Calculated properties

| compound | space group | theory | n(C 2p) per atom summed over filled states | C 2p-band center vs. VBM (occupied states) [eV] | n(H 1s) per atom summed over filled states | H 1s-band center vs. VBM (occupied states) [eV] | n(O 2p) per atom summed over filled states | O 2p-band center vs. VBM (occupied states) [eV] |
|---|---|---|---|---|---|---|---|---|
| C14H14N2O5 | P-1 | r²SCAN+rVV10 | 2.6 | -5.53 | 0.6 | -6.56 | 4.5 | -4.49 |